TaRu4Ga3 intermetallic (space group I4/mmm) by r2SCAN+rVV10 -> B_0 251 GPa
Ca2ZrO4 (space group P4122), (110) surface by r²SCAN -> ΔE_ads of undissociated H2 at the r²SCAN level -0.13 eV
(110)-oriented Al16Ag15KTe8Se24 surface (space group P1) by r²SCAN -> γ_surf 0.40 J/m^2
MnLiSi2O6 (space group P-1) by r2SCAN+U -> formation energy per atom -2.74 eV/atom
Zr4CuP (zirconium copper phosphide) (space group P4/mcc), (111)-oriented surface by r²SCAN -> γ_surf 1.83 J/m^2
V2IrB2 (space group Pnnm), (221) surface by r²SCAN -> γ_surf 2.83 J/m^2
Ga14AlCrO24 (space group P1) by r²SCAN -> formation energy per atom -2.18 eV/atom
Nb5CuB2 (niobium copper boride) (space group I4/mcm) by r²SCAN -> density ρ 8.07 g/cm3, cohesive energy (E_coh) 6.41 eV/atom, N(E_F) 0.663 per eV per atom